Task: estimate the r2SCAN + spin-orbit coupling result for SrGaSbO (space group P63mc).
Answer: thermoelectric power of the undoped crystal parallel to the a axis at 600 K 36 μV K⁻¹